Calculated properties

[r²SCAN] Sr2BN2Cl (Pnma, No. 62): one-dimensional rms displacement of Sr atoms at 0 K = 0.044 Å, one-dimensional rms displacement of B atoms at 0 K = 0.061 Å, one-dimensional rms displacement of N atoms at 0 K = 0.064 Å, one-dimensional rms displacement of Cl atoms at 0 K = 0.059 Å
[r²SCAN] CuGaCr4Se8 (F-43m): one-dimensional rms displacement of Cu atoms at 0 K = 0.049 Å, one-dimensional rms displacement of Ga atoms at 0 K = 0.042 Å, one-dimensional rms displacement of Cr atoms at 0 K = 0.042 Å, one-dimensional rms displacement of Se atoms at 0 K = 0.040 Å
[r²SCAN] Ca2InNbO6 (P21/c): one-dimensional rms displacement of Ca atoms at 0 K = 0.049 Å, one-dimensional rms displacement of In atoms at 0 K = 0.032 Å, one-dimensional rms displacement of Nb atoms at 0 K = 0.031 Å, one-dimensional rms displacement of O atoms at 0 K = 0.058 Å
[r²SCAN] Cu (Fm-3m, No. 225): one-dimensional rms displacement of Cu atoms at 0 K = 0.042 Å
[r²SCAN] CuBa2O2Se (P4/mmm, No. 123): one-dimensional rms displacement of Ba atoms at 0 K = 0.037 Å, one-dimensional rms displacement of Cu atoms at 0 K = 0.041 Å, one-dimensional rms displacement of O atoms at 0 K = 0.061 Å, one-dimensional rms displacement of Se atoms at 0 K = 0.045 Å
[r²SCAN] Mg3SeS2 (Cc, No. 9): one-dimensional rms displacement of Mg atoms at 0 K = 0.060 Å, one-dimensional rms displacement of Se atoms at 0 K = 0.046 Å, one-dimensional rms displacement of S atoms at 0 K = 0.054 Å
[r²SCAN] Mg31ZnO32 (Pm-3m): one-dimensional rms displacement of Mg atoms at 0 K = 0.047 Å, one-dimensional rms displacement of Zn atoms at 0 K = 0.039 Å, one-dimensional rms displacement of O atoms at 0 K = 0.051 Å
[r2SCAN+rVV10] SnCdCu2Te3Se (Cm, No. 8): one-dimensional rms displacement of Cu atoms at 0 K = 0.054 Å, one-dimensional rms displacement of Cd atoms at 0 K = 0.047 Å, one-dimensional rms displacement of Sn atoms at 0 K = 0.040 Å, one-dimensional rms displacement of Te atoms at 0 K = 0.041 Å, one-dimensional rms displacement of Se atoms at 0 K = 0.045 Å